First-principles data

[PBEsol on rescaled r2SCAN geometries] an extra H atom in amorphous Ru80P20, mean over cells, without zero-point energy (remark: the same calculation in r2SCAN missed its lab check on diffusion barriers; for H in metallic glasses such barriers are mostly above the measured ones; a learned potential made the glass): E_a,perm (per atom, vs. H2 gas) = 0.50 eV, energy barrier to diffusion E_diff = 0.71 eV
[r2SCAN with a full core hole] reduced-density amorphous InGaZnO4 (ρ = 4.75 g cm⁻³), O atom (neighbours Ga at 1.95 Å (which has 4 O), In at 2.15 Å (5 O), In at 2.16 Å (5 O), In at 2.62 Å (6 O)), pristine, quenched model 5, 1 eV broadening, energies calibrated against the measured ZnO peak (remark: such values missed their lab check; a learned potential made the glass): E_onset (O K-edge, σ = 0.25 Mb) = 532.00 eV, O K-edge XAS intensity-weighted average energy (IWAE, 528–548 eV) = 538.34 eV, 1st peak energy in O K-XANES (of 2 peaks) = 533.5 eV, position of the 2nd of 2 oxygen K-edge absorption peaks = 539.2 eV
[ωB97M-V//ωB97X-D3(BJ)] gas-phase dissociative electron attachment e⁻ + Hf(NMe2)3(OAc) → Hf(NMe2)3 + OAc⁻ (remark: not checked against measurements): 0 K thermochemical threshold energy = 2.80 eV
[harmonic transition-state theory on r2SCAN+rVV10//rev-vdW-DF2] the reaction Ru(CH2CHCHCH2)(PhEt)* → Ru(PhEt)* + CH2CHCHCH2* on Ru(0001), PhEt: ethylbenzene (remark: the same calculation in rev-vdW-DF2 missed its lab check on barriers; a bond is so stretched that an adsorbate may be little more than its pieces; DFT didn't follow the whole path): 200 °C forward rate constant, log10(k/s⁻¹) = 6.7, 300 °C forward rate constant, log10(k/s⁻¹) = 7.6, 400 °C forward rate constant, log10(k/s⁻¹) = 8.2
[r2SCAN on HSE06 geometries] θ-Al2O3 (C2/m), Si on Al's site next to a vacancy of O, charge 0, spin 1/2, on the Al site with 4 O at a mean 1.77 Å and the O site with 3 Al at a mean 1.79 Å, about C1 symmetry, nucleus: O with 1 Si at 1.75 Å and 3 Al at 1.94 to 2.10 Å, 4.46 Å from the atom with the most spin (remark: in a test radical the isotropic part was over 25% off the all-electron value): a_iso(¹⁷O) = -50.7 MHz, ¹⁷O dipolar hyperfine coupling T (A∥ = a_iso + 2T) = -5.40 MHz
[detailed balance with unit sticking on optB88-vdW//rev-vdW-DF2] SiF3CH3 on Si/Ti-terminated Ti5Si3(0001) (remark: the same calculation in rev-vdW-DF2 missed its lab check on binding energies; the program warned about an electronic state): lg(k_des/s⁻¹) at T = 200 °C = 2.5, lg(k_des/s⁻¹) at T = 300 °C = 5.0, lg(k_des/s⁻¹) at T = 400 °C = 6.7
[binary-encounter-Bethe (BEB) theory on G0W0 levels//ωB97X-D3(BJ)] gaseous SeMe(NHtBu), name: (tert-butylamido)(methyl)selenium (remark: this method missed its lab check): total electron ionization (EI) cross-section maximum = 22.3 Å²
[HSE06 on r2SCAN+rVV10 geometries] 2H-MoSe2 (P63/mmc) doped on the Se site to Cl/(Cl + Se) = 6.25% (2.0×10²¹ cm⁻³), bulk vdW solid, neutral dopant array, undoped-host lattice parameters from r2SCAN+rVV10, site point group 3m, SOC off (remark: not checked against measurements; another form is close in energy, and other methods may prefer it; unreliable, as the coarse k-mesh may polarize the carriers falsely; its carriers are neither clearly free nor bound): valence band edge spin splitting (minority minus majority) = 0.129 eV
[r2SCAN+rVV10] ferroelectric o-phase (Pca21) Hf0.5Zr0.5O2 (001) layer between two grounded O-terminated RuO2 (100) contacts, 8 cation planes thick, ordered alloy, rutile RuO2 strained to fit the film, abrupt single-domain model, polarization counted from cubic fluorite, with 1/2 O removed and 1/2 F added for each outermost cation at its top interface (remark: not checked against measurements; an electrode reconstructed): top-electrode voltage that equalises the energies of the two polarisation states (to first order) = -0.46 V
[DFT-PBEsol] bare β-Ga2O3(010), band of the antisymmetric C-H stretch of CH3 bonded to N (mixed with the C-H stretch of CH3 bonded to Si; the lower in wavenumber of 2 such; 2 modes per cell) at the reacting site after the step SiMe3(NMe2) → SiMe3* + NMe2*, 1.4 nm² cell (remark: such values missed their lab check in r2SCAN+rVV10; the product may have lower forms): intensity-weighted harmonic frequency ΣI_iω_i/ΣI_i = 2994 cm-1
[DFT-r2SCAN] an extra Sr atom in hydrogenated amorphous silicon, with 10% H, charge +2, mean over cells (remark: a learned potential made the glass): total magnetization at the starting point of the migration path = 0.0 μB, d_min(Sr–X), X = any atom, migration initial state = 2.44 Å, deformation energy of the glass, initial site of the hop = -0.16 eV
[DFT-r2SCAN] wurtzite GaN (P63mc), Sc on Ga's site next to interstitial H, charge -1, atom: N with 3 Ga at 1.90 to 1.95 Å and 1 Sc at 2.08 Å, 2.1 Å from the defect: net Bader charge on N in the ground state = -1.67 e, Δq_Bader(N) relative to the pristine bulk = -0.06 e
[LAK on r2SCAN geometries] amorphous ternary oxide containing indium and gallium in a mole ratio of 3 to 1, O atom (bonded to 4 In; to 3 In and 1 Ga without the defect; 2.48 Å from the defect) at an O vacancy holding one H (charge +1; as H on metal; the missing O was bonded to 4 In; nearest metals In at 2.2 Å, In at 2.3 Å, In at 2.3 Å, In at 2.4 Å and In at 3.6 Å) (remark: such values missed their lab check; a learned potential made the glass): NQCC C_Q for ¹⁷O = 2.62 MHz
[DD-r2SCAN] wurtzite AlN (P63mc), Mg on Al's site next to S on N's site, in its lowest form at each charge (remark: not checked against measurements): charge-state transition level (+/0) referenced to the VBM = 0.79 eV, pressure coefficient of the energy separation from the VBM up to the (+1/0) level = -2 meV/GPa, d[E_C − ε(+1/0)]/dP = 46 meV/GPa
[r2SCAN+rVV10] rock salt ZnO with Na on 8.33% of the cation sites and Ga on 8.33% of the cation sites, stress-free, one quasi-random Zn40Na4Ga4O48 cell: mean net Bader charge of Zn = 1.33 e, mean net Bader charge of Ga = 1.96 e, mean net Bader charge of Na = 0.85 e, mean net Bader charge of O = -1.34 e
[rev-vdW-DF2] PF2 on Co/Si-terminated CoSi2(110): net Bader charge of the adsorbate = -0.43 e, work function change upon adsorption at one adsorbate per 1.21 nm² = 0.12 eV, wavenumber of the stiffest harmonic adsorbate mode = 797 cm-1